According to DFT-r2SCAN, metaboric acid (HBO2) [No. 4] has a bulk modulus B of 81 GPa.

According to r²SCAN+rVV10, Cs2CdGeS4 [No. 29] has a ρ_calc of 4.06 g/cm3, an energy relative to competing phases of 31 meV per atom and an energy of cohesion of 3.44 eV/atom.

According to r²SCAN+rVV10, GeSeS [No. 25] has a net spin moment of 0.00 Bohr magnetons per atom.

At the DFT-r2SCAN level, a (111) slab of WFeSi [No. 216] (no spin) (remark: may be polar) shows a surface formation energy of 2.96 J/m².